[PBE] AlIn3P4 (space group No. 215): unit cell dimension a = 5.839 angstrom
[PBE] Sn2Ge3Si3 (space group P1): unit cell dimension a = 4.158 angstrom, b lattice parameter = 7.178 angstrom, c lattice constant = 7.201 angstrom
[PBE+D3(BJ)] WMoSe4 (space group P-6m2), under +0.75% of biaxial strain in the (0001) plane: unit cell dimension a = 3.301 angstrom, c lattice constant = 12.70 angstrom
[PBE] WSi2, (001)-oriented film, around 12 Å in thickness: unit cell dimension a = 3.229 angstrom, mean nearest-neighbour distance = 2.575 angstrom, thickness excluding van der Waals radii = 10.36 angstrom
[PBEsol] Ti3NiSi4 (space group No. 6), Ge_Si (10-fold site), doped with 12.5% germanium: unit cell dimension a = 4.982 angstrom, b lattice parameter = 3.966 angstrom, c lattice constant = 5.785 angstrom, ⟨d⟩ from the doped site to its 10 NNs = 2.623 angstrom, change in cell volume per atom = 0.672 %
[PBE] ZrTa4C5 (space group C2/m): unit cell dimension a = 5.535 angstrom, b lattice parameter = 3.196 angstrom, c lattice constant = 13.19 angstrom
[PBEsol] Ni6CuAl (space group No. 123): unit cell dimension a = 3.502 angstrom, c lattice constant = 7.013 angstrom
[PBE] face-centered cubic Ru: unit cell dimension a = 3.810 angstrom, crystal density = 12.14 g/cm^3, mean nearest-neighbour distance = 2.694 angstrom, average distance between Ru and its 12 nearest neighbours = 2.694 angstrom; vs measured: Ru (hcp, P63/mmc): density = 12.2 g/cm³ (293 K)
[PBEsol] SnSi2O6 (space group C2), Al substituting for Sn, 1 in 4: unit cell dimension a = 9.181 angstrom, b lattice parameter = 4.881 angstrom, c lattice constant = 5.645 angstrom, ⟨d⟩ from the doped site to its 4 NNs = 1.752 angstrom, change in cell volume per atom = -0.479 %
[PBE+D3(BJ)] TiPb2S6 (space group No. 164), N_S (site 1 of 3), doped with 4.17% nitrogen: unit cell dimension a = 3.684 angstrom, c lattice constant = 16.43 angstrom, ⟨d⟩ from the doped site to its 3 NNs = 2.279 angstrom, change in cell volume per atom = -2.292 %
[r2SCAN] Ba2Pd4BiAs3 (space group I4mm), Cu substituting for Pd, 25% Cu: unit cell dimension a = 6.143 angstrom, c lattice constant = 12.44 angstrom, ⟨d⟩ from the doped site to its 4 NNs = 2.541 angstrom, change in cell volume per atom = -1.386 %
[PBE] Cd2SeTe (space group No. 115): unit cell dimension a = 4.537 angstrom, c lattice constant = 6.399 angstrom